DFT results

We ran DFT-PBEsol on a single Cr atom adsorbed at the B step edge (triangular microfacet) of Ag(111) and found that its adatom energy at the step bottom relative to the terrace is -0.659 eV.
We ran DFT-PBEsol on a single Ti atom adsorbed at the B step edge (triangular microfacet) of Pt(111) (remark: the adatom is metastable, as it's lower once it enters or rearranges the surface) and found that its adatom energy at the step bottom relative to the terrace is -0.822 eV.
When a single Pd adatom at a densely packed step edge of Cu(100) is calculated with RPBE, the adatom energy at the step bottom relative to the terrace is -0.345 eV.
When a single Ni atom adsorbed at the B step edge (triangular microfacet) of Hf(0001) is calculated with DFT-PBEsol, the adatom energy at the step bottom relative to the terrace is -0.508 eV.